Simulation summary

## cobalt (space group P63/mmc), randomly distributed H interstitials, 12.0 defects per 100 lattice sites, initialized ferromagnetically, no phonons, orientationally averaged, Mott two-current model without spin mixing
LDA + Kubo-Greenwood on PBEsol geometries results
remark: not checked against measurements; the extrapolation to zero broadening is over 20% unsure; spin mixing could raise it; functionals differ widely on it
ρ_res: 7.7 μΩ cm
concentration-normalised residual resistivity of the defects: 0.64 μΩ cm per % of sites

## gaseous Mo(cod), name: (1,5-cyclooctadiene)molybdenum
ωB97M-V//ωB97X-D3(BJ) results
Mo 4d contribution to the orbital from which the electron is removed in vertical ionisation: 92 %
√⟨r²⟩ of the orbital emptied upon vertical ionization: 1.3 Å

## rocksalt magnesia, substitutional N on the O site, defect charge -1, concentration 1e20 cm⁻³, carrier-phonon scattering not included
HSE06 (partly with r²SCAN force constants) + T-matrix and Boltzmann transport results
remark: the same calculation in r2SCAN missed its lab check on dopants that give free carriers; the defect's scattering is probably a little low
lattice thermal conductivity κ_L at 300 K for a boundary mean free path of 20 nm: 18.7 W/m·K
lattice thermal conductivity κ_L at 300 K for a boundary mean free path of 100 nm: 31.0 W/m·K
lattice thermal conductivity κ_L at 300 K for a boundary mean free path of 1000 nm: 42.8 W/m·K

## amorphous indium zinc oxide with an atomic In:Zn ratio of 1:1, O atom (bonded to 2 In and 2 Zn; 2.84 Å from the defect) at interstitial H (charge -1; as H on metal; nearest metals Zn at 1.7 Å, In at 1.9 Å, Zn at 2.5 Å, Zn at 3.2 Å and In at 3.3 Å)
r2SCAN results
remark: such values missed their lab check; a learned potential made the glass; usually not the lowest form at this charge
¹⁷O quadrupole coupling C_Q (eQV_zz/h): 1.02 MHz
electric-field-gradient (EFG) asymmetry η: 0.88

## Pca2_1 Hf0.5Zr0.5O2 (110) slab in vacuum (7 cation layers), spontaneous polarization along c, Hf/Zr/Hf/Zr plane sequence, bare slab
one-shot HSE06 on r²SCAN+rVV10 orbitals and geometries results
remark: not checked against measurements; the k-mesh can miss a band edge
IE (higher-E_vac face): 6.30 eV
IP (surface with the lower vacuum level): 6.16 eV
electron affinity of the surface with the higher vacuum level: 1.51 eV
lower-vacuum-level-side electron affinity: 1.37 eV
theoretical bandgap (counting any surface states): 4.79 eV

## dimerized (100) surface of Si0.5Ge0.5 with (2×1) periodicity and one hydrogen atom adsorbed on each dimer atom, C atom (in C5H13AlO; bonded to H, O and 2 C) of reacted AlMe2(OiPr) (inserted into a surface Ge-Si bond), surface coverage 0.82 nm⁻²
r²SCAN ΔSCF on r²SCAN+rVV10 geometries results
remark: its lab check passed, but had no case like this; one random arrangement of the alloy; other products may be lower; less sure, as electrons probably drifted into a level that the hole pulls down
C 1s core-level binding energy (CLBE, from the surface's pre-adsorption vacuum level, aligned to one measured peak): 291.83 eV

## reaction GeI4(g) + e⁻ → GeI3(g) + I⁻(g)
PBE0-D3(BJ)//ωB97X-D3(BJ) results
remark: not checked against measurements
thermochemical threshold at 0 K: -0.69 eV

## F replacing C in the Ti3AlC(001)/m-HfO2(001)/Ti3AlC(001) MIM stack, 2.1 angstrom beneath interface no. 1 within the electrode, bonding partners 6 Ti, 7.5×10¹³ per square centimetre
PBEsol results
remark: one site in one model; includes a wider rearrangement of the stack; the oxide holds a little charge at the Fermi level; only its sign was checked against measurements
Δφ_bn (positive if EWF rises): 0.02 eV

## gas-phase reaction B(OtBu)3 + HF → BF(OtBu)2 + tBuOH
PBE0-D3(BJ) results
remark: not checked against measurements; the barrier from the reactants' complex may be much higher
one-step activation enthalpy at 298 K relative to the separated reactants: 64.0 kJ/mol
activation entropy ΔS‡ at 298 K and 1 bar, elementary step, referenced to the isolated reactants: -140 J/(mol K)

## aqueous conversion of [YF4(OH)(H2O)2]²⁻ (pentagonal bipyramidal, singlet) to [YF4(OH)]²⁻ (trigonal bipyramidal, singlet), H₂O(l) used to balance the equation
ωB97M-V/SMD//B3LYP-D4 with no outer waters results
remark: not checked against measurements
standard free energy change ΔG° at 25 °C: -13.5 kJ/mol

## ring-opening step cyclo[CCCCHCHCH]* → CCHCHCHCC* on the Al-terminated RuAl(100) surface
optB88-vdW//rev-vdW-DF2 results
remark: the same calculation in rev-vdW-DF2 missed its lab check; only an estimate, as no saddle converged
activation energy (E_a) relative to the adsorbed reactant state: 2.29 eV

## In3Ni2 (space group P-3m1), monocrystalline with (10-11) top facet, current flow along [-12-10], zero surface specularity
r²SCAN + a Boltzmann size-effect model results
remark: not checked against measurements; its bulk resistivity comes from a calculation that missed its lab check
295 K resistivity of a square nanowire, 5 nm × 5 nm cross-section: 31.1 μΩ cm
295 K resistivity of a square nanowire, 10 nm × 10 nm cross-section: 18.7 μΩ cm
295 K resistivity of a square nanowire, 20 nm × 20 nm cross-section: 12.3 μΩ cm

## a CuInP2S6-type monolayer of CuInP2S6, at -1% biaxial strain, relaxed from a polar start, dipole pointing up
HSE06 on r²SCAN+rVV10 geometries results
remark: not checked against measurements
valence band edge E_v at the zone centre relative to the vacuum above the top surface: -6.494 eV
CBM at Γ vs. vacuum (top surface): -3.548 eV

## SiO2 in the amorphous state, reaction Si-O + NH3 → Si-NH2 + H-O of one molecule with one Si-O bond, at one 1.65 Å bond picked for a low transition state and for a low product, with the attacked Si bonded to 4 O, and the leaving O to 2 Si at an angle of 157° to the bond, with the molecule beside it, before it reacts
r²SCAN+rVV10 results
remark: a learned potential made the glass
Bader atomic charge Q of the attacked silicon centre: 3.26 e
Bader charge on the leaving O atom: -1.63 e
Bader charge of the molecule-derived N: -1.38 e
transferred-H Bader charge: 0.48 e

## TiAl2 (space group Cmmm), native Ti interstitial, a < b setting
PBEsol results
remark: the same calculation in r2SCAN missed its lab check on diffusion in compounds; a lower path may exist; may not be converged with the cell's size
migration barrier along c: 1.34 eV
E_a of diffusion along [001], formation energy included, stoichiometric material at 300 °C: 5.51 eV

## the gas-phase dissociative electron attachment e⁻ + BeI → Be + I⁻
r²SCAN-D4//ωB97X-D3(BJ) results
remark: not checked against measurements
thermochemical threshold at 0 K: -0.27 eV